Calculations on MgAl (P4/mmm) with r2SCAN yield a plasma energy ħω_p of 9.49 eV, a square root of the mean-square Fermi velocity of 13.2 ×10⁵ m/s, a resistivity–mean free path product (ρλ) of 7.45 ×10⁻¹⁶ Ω m², a lowest free-carrier plasma energy of 8.88 eV, a largest intraband plasma frequency of 9.78 eV and a best-axis ρλ of 7.09 ×10⁻¹⁶ Ω m². With r2SCAN+SOC, we obtain for CeMgPa₂O₈ (I-4m2) a SOC-induced valence-band spin splitting of 0.00 meV and a CB spin splitting of 0.00 meV. With r2SCAN, we obtain for YHfAl (P4/nmm) a ρ × λ (worst axis) of 23.6 ×10⁻¹⁶ Ω m². Calculations on Cs₄YI₇ (C2/m) with r2SCAN+rVV10 yield a volume per atom of 51.4 Å³/atom. Calculations on AgSeO₃ (P2₁/m) with HSE06 yield a theoretical bandgap of 0.00 eV. With r2SCAN, we obtain for Ni₃Pt₁₂Al (P4/mmm) an average Bader volume per Ni atom of 9.9 Å3, an average Bader volume per Pt atom of 16.3 Å3 and an average Bader volume per Al atom of 4.9 Å3. Calculations on Co₃Cr(PO₄)₄ (Pm) with r2SCAN+U yield a band gap pressure coefficient of 2.9 meV/GPa, a theoretical band gap volume deformation potential of -0.20 eV, a theoretical direct-gap volume deformation potential aV of -1.33 eV, a logarithmic volume derivative of the magnetic moment of 0.04 and an inverse volume compressibility of 68.9 GPa. With r2SCAN, we obtain for Sn-119 Moessbauer spectrometry of L12 Pt₃Sn a Sn isomer shift relative to CaSnO₃ or SnO₂ of 1.40 mm/s and a Sn quadrupole splitting of 0.00 mm/s. With r2SCAN, we obtain for Ta₄Nb₃Au₂ (C2/m) a distance between the nearest tantalum and niobium atoms of 2.78 Å and a distance between the nearest niobium and gold atoms of 2.86 Å. With r2SCAN+U, we obtain for FeRuO4 (I41md) a largest sphere-integrated spin magnetic moment of 3.89 μB, a splitting between spin-up and spin-down bands averaged over the top 1 eV of filled states of 0.140 eV, an average spin splitting in the lowest 1 eV of unoccupied states of 0.060 eV and an E(best non-AM order) − E(best AM order) of 38 meV per magnetic atom. With r2SCAN, we obtain for Zr6GaSb2 (P-62m) a CIE L* of 76, an a* value of 8, a CIELAB yellow-blue coordinate b* of 8 and a chroma C* of 11. With r2SCAN, we obtain for SrLa₂Pt (R-3m) a total DOS at the Fermi energy calculated with SOC of 1.12 per eV per atom. With r2SCAN, we obtain for Sc₂Mg₂Hf₃ (Cmmm) an unscreened Drude plasma frequency ħω_p of 2.96 eV, a lowest bare plasma energy over all polarisations of 2.05 eV, an energy of the lowest plasmon mode of 14.18 eV, a plasmonic FOM (−Re ε/Im ε) at 633 nm of 0.61, an opaque-surface solar absorptance α_sol of 35 % and a daylight transmission at 10 nm thickness of 30 %. Calculations on HoAuPb (F-43m) with r2SCAN yield a K0 of 83 GPa. With r2SCAN, we obtain for BaCa₂Ag₂ (I4/mmm) a ΔHf of -0.19 eV per atom. With r2SCAN+U, we obtain for Sr₂Fe₂F₁₀·H₂O (Cmce) a magnetization M of 0.00 μB/atom. With r2SCAN+rVV10, we obtain for PI₃ (P6₃) a volume per atom of 39.5 Å³/atom. With r2SCAN+U+rVV10, we obtain for Ba₂CoCl₆ (P2₁/c) a K0 of 40 GPa. Calculations on Ta₂Ni₃Si Laves phase with r2SCAN yield an imaginary part of the interband dielectric function at 3 eV of 17 and an imaginary part of the interband dielectric function at 5 eV of 10. Calculations on ordered Mg₀.₂₅Zn₀.₇₅Rh (R-3m) with r2SCAN yield a distance between the nearest rhodium and zinc atoms of 2.56 Å and a distance between the nearest magnesium and rhodium atoms of 2.62 Å. Calculations on In₅Al (Cm) with r2SCAN yield an average Bader volume per In atom of 26.3 Å3 and an average Bader volume per Al atom of 19.7 Å3. Calculations on Ir2ZrAl (P4/mmm) with r2SCAN yield a total DOS at the Fermi energy calculated with SOC of 0.40 per eV per atom and a binding energy per atom relative to free atoms (SOC included) of 6.45 eV per atom. Calculations on Co₅Al₂SiB₂ (P4/mbm) with r2SCAN yield a B local moment of -0.03 μB. Calculations on BaCd₂AsP (P3m1) with r2SCAN+rVV10 yield a ΔHf of -0.78 eV per atom.